1. Ta(110) (clean surface), Cl atom (in AlCl2; bonded to Al) of the adsorbed product of the step AlCl3 → AlCl2* + Cl*, coverage = 0.81/nm2: r2SCAN+rVV10 (remark: the product may have lower forms) bonded Cl–Al distance 2.10 angstrom, Δz above the uppermost heavy atom of the adsorbate-free surface 4.2 angstrom
2. clean (110)-oriented GaAs surface, Cl atom (bonded to Al, and to Ga of the surface) of intact adsorbed AlMe2Cl, coverage = 0.74/nm2: r2SCAN+rVV10 bonded Cl–Al distance 2.29 angstrom, r(Cl_ads–Ga_surf) 2.45 angstrom, Δz above the uppermost heavy atom of the adsorbate-free surface 1.5 angstrom